Calculated properties

When Bi₂RuTiO₆ (space group C2/m, No. 12) (under an applied pressure of 4 GPa) is calculated with PBEsol, the volume is 12.0 Å³ per atom.
We ran r2SCAN on SrZn₃Ga (space group I4mm, No. 107) ((110) plane strained biaxially by +1.5%, remaining dimensions unchanged) and found that its density of states within about 0.2 eV of the Fermi level is 0.429 states/eV per atom, its energy relative to the unstrained cell is 3.250 meV/atom and its mean in-plane stress, positive in tension is 1.936 GPa.
When IrPt₄Ag₃ (space group P3m1, No. 156) is calculated with TASK, the theoretical band gap is 0.00 eV.
We ran BEEF-vdW on CrPt₄CoP (space group P4/mmm, No. 123) (remark: doubtful) and found that its volume is 14.9 Å³ per atom.
When CuAuInAlTe₄ (space group I4̄, No. 82) ((110) in-plane biaxial strain of +0.8%) is calculated with HSE06, the theoretical band gap is 0.72 eV.
When Ti₂V₂C₃ (space group R3m, No. 160) ((0001) in-plane biaxial strain of -1%) is calculated with r2SCAN, the density of states within about 0.2 eV of the Fermi level is 0.426 states/eV per atom, the energy relative to the unstrained cell is 3.200 meV/atom and the mean in-plane stress, positive in tension is -4.786 GPa.
When LiZnInSe₃ (space group Cm, No. 8) is calculated with MACE-MPA-0+D3(BJ) (machine-learned potential), the formation energy is -0.81 eV per atom.
We ran HSE06 on TiSn₃S₄Se₄ (space group Pm, No. 6) (+1.5% strain applied along the [010] axis) and found that its theoretical band gap is 0.42 eV.